First-principles data

At the r²SCAN+rVV10 level, C10H30N4NiO6 (P-1) shows an electron mass 9° off the [10−1] direction of 18 m0.
At the r²SCAN with spin–orbit coupling level, CsMgAuS2 (Cmme, No. 67) shows a spin splitting ΔEVB of 0.00 meV, a coefficient α of the SOC-induced valence-band spin splitting of 0.00 eV Å, a conduction-band spin splitting of 0.00 meV and a conduction band spin splitting parameter αc of 0.00 eV Å.
According to DFT-r2SCAN, YCu3Al2 (P6/mmm) has a worst-axis ρ0λ of 12.0 ×10⁻¹⁶ Ω m².
According to DFT-r2SCAN, Zr4NiPd (P4/mcc) has an unscreened free-electron (Drude) plasma energy of 2.57 eV, a position of the lowest plasmon resonance of 15.65 eV, a −ε1/ε2 at 633 nm of 0.40, a solar absorptivity of the opaque material of 35 %, a daylight transmission at 10 nm thickness of 24 % and a width of the hyperbolic frequency range of 0.00 eV.
According to r²SCAN+rVV10, Pb2GeS4 (P21/c) has an elastic constant C11 of 44.8 GPa, an elastic constant C12 of 17.8 GPa, an elastic constant C13 of 26.6 GPa, an elastic constant C22 of 28.4 GPa, an elastic constant C23 of 25.4 GPa and an elastic constant C33 of 70.8 GPa.
According to DFT-r2SCAN, eta-TiNi3 has a Ti 3d orbital occupancy per atom of 3.0, an occupied Ti 3d band center relative to the Fermi level of -3.00 eV, a Ni 3d orbital occupancy per atom of 8.8 and an occupied Ni 3d band center relative to the Fermi level of -2.41 eV.
According to DFT-r2SCAN, TaRh2Pt3 (Fddd, No. 70) has an electronic density of states at the Fermi level N(EF) of 0.84 per eV per atom.
At the r²SCAN+rVV10 level, Sn(SCN)F (Pnma, No. 62) shows a F-site Vzz of -6.77 ×10²¹ V/m² and a ηQ(F) of 0.27.
At the DFT-r2SCAN level, Y12Ni5Bi (Immm, No. 71) shows a Bader partial charge averaged over Y sites of 1.08 e, a Bader partial charge averaged over Ni sites of -2.17 e and a Bader partial charge averaged over Bi sites of -2.06 e.
At the DFT-r2SCAN level, Ag9ZnIn2 (P4/mmm, No. 123) shows an Ag–Ag nearest-neighbor distance of 2.83 Å, a dNN(Ag–Zn) of 2.83 Å and a dNN(Ag–In) of 2.95 Å.
According to DFT-r2SCAN, Ca5ScMg6 (Immm, No. 71) has a B0 of 29 GPa.
According to r²SCAN+rVV10, Na4SrSb2 (R-3m, No. 166) has an ab-plane effective electron mass of 0.15 m0 and an electron m* (∥ c) of 0.12 m0.